Within HSE06, Cl on the O site next to Hf on the Zr site (Cl_O–Hf_Zr) in monoclinic zirconia (charge 0, spin 1/2, on the O site with 3 Zr at a mean 2.09 Å, about C1 symmetry, nucleus: Cl with 1 Hf at 2.42 Å, 2 Zr at 2.44 to 2.59 Å and 3 O at 2.65 to 2.70 Å, part of the defect, 2.44 Å from the atom with the most spin) (remark: the sign means little, as η is near 1) is found to have a CQ(³⁵Cl) of 10.1 MHz and an EFG asymmetry parameter η of 0.93.